{"compound": "D022 vanadium trialuminide", "system": "biaxially strained by +3.6% in the (001) plane, cell otherwise fixed", "method": "PET-MAD-S 1.6 (machine-learned potential)", "lowest optical phonon frequency at Γ (imaginary shown as negative) [cm^-1]": 239.3}
{"compound": "Ga3PtSm", "space_group": "No. 119", "method": "r²SCAN", "net magnetization [μB per atom]": 1.16}
{"compound": "Ti3PtSi4", "space_group": "Pm", "method": "r²SCAN", "distance from titanium to the closest atom in its first coordination shell [Å]": 2.499, "longest Ti bond length in the first coordination shell [Å]": 2.783}
{"compound": "Pd3LaB", "space_group": "No. 221", "system": "at p = 16 GPa", "method": "LAK", "mean density of states in a window of roughly ±0.2 eV centred on EF [states/eV per atom]": 0.825}
{"compound": "MoTaC2", "space_group": "No. 123", "system": "under uniaxial strain of +2% in the [110] direction", "method": "r2SCAN+D3(BJ)", "mean atomic volume [Å³ per atom]": 10.8}
{"compound": "MoAsBr", "space_group": "P-6m2", "method": "RPBE", "mean density of states in a window of roughly ±0.2 eV centred on EF [states/eV per atom]": 0.931}
{"compound": "VSeO5", "space_group": "No. 62", "system": "at the lattice parameters of SnSeO5", "method": "GGA-PBE", "mean distance to the closest neighbouring atom [Å]": 1.716, "V-site bond length averaged over the 6 nearest neighbours [Å]": 2.050}
{"compound": "YAlO3", "space_group": "R32", "system": "+2.4% uniaxial strain along [1-100]", "method": "GGA-PBE", "me* [mₑ]": 0.49}